Calculated properties

β-silicon nitride (space group P63/m), Au(Si), charge 0, spin 1/2, about C1 symmetry, nucleus: Si with 4 N at 1.69 to 1.74 Å, 1.69 Å from the atom with the most spin, the lower in isotropic coupling's size of 2 such; DD-PBE0 on HSE06 geometries (remark: the ground state is unsure; the isotropic part lacks core polarization); isotropic part of the ²⁹Si hyperfine tensor 11.6 MHz; anisotropic HF interaction constant b for ²⁹Si (defined by A∥ = a + 2b) -1.56 MHz
silicon, (Ge(Si)–C(i)) defect complex, charge -1, spin 1/2, about Cs symmetry, nucleus: Si with 1 C at 1.76 Å and 2 Si at 2.28 Å, with the most spin; DD-PBE0 on HSE06 geometries (remark: the isotropic part lacks core polarization); isotropic part of the ²⁹Si hyperfine tensor -101 MHz; anisotropic HF interaction constant b for ²⁹Si (defined by A∥ = a + 2b) -38.0 MHz
4H-silicon carbide, (P(Si)–V(Si)) defect complex, 4H polytype, charge 0, spin 3/2, on the hexagonal site of Si and the quasi-cubic site of Si, about Cs symmetry, nucleus: Si with 4 C at 1.83 to 1.91 Å, 1.83 Å from the atom with the most spin; HSE06 (remark: the isotropic part lacks core polarization); isotropic part of the ²⁹Si hyperfine tensor 10.1 MHz; anisotropic HF interaction constant b for ²⁹Si (defined by A∥ = a + 2b) -0.20 MHz
alpha-quartz SiO2 (space group P3221), Mg on Si's site next to P on Si's site, charge 0, spin 1/2, about C1 symmetry, nucleus: Si with 4 O at 1.58 to 1.64 Å, 4.02 Å from the atom with the most spin; PBEsol on HSE06 geometries (remark: HSE06, which gave the structure, may spread the hole too far; the isotropic part lacks core polarization); isotropic part of the ²⁹Si hyperfine tensor 10.5 MHz; anisotropic HF interaction constant b for ²⁹Si (defined by A∥ = a + 2b) -0.90 MHz
zinc-blende SiGe (space group F-43m), interstitial Cu, an ordered alloy, charge 0, spin 1/2, about Td symmetry, nucleus: Si with 4 Ge at 2.40 Å, 4.61 Å from the atom with the most spin, mean of 12 alike; DD-PBE0 on HSE06 geometries (remark: probably depends on the cell's size; the isotropic part lacks core polarization); isotropic part of the ²⁹Si hyperfine tensor -2.66 MHz; anisotropic HF interaction constant b for ²⁹Si (defined by A∥ = a + 2b) -1.05 MHz
sinoite (disilicon dinitride oxide), Fe(Si), charge 0, spin 2, about C1 symmetry, nucleus: Si with 1 O at 1.61 Å and 3 N at 1.72 to 1.73 Å, 3.01 Å from the atom with the most spin; HSE06 (remark: the isotropic part lacks core polarization); isotropic part of the ²⁹Si hyperfine tensor -6.90 MHz; anisotropic HF interaction constant b for ²⁹Si (defined by A∥ = a + 2b) -0.74 MHz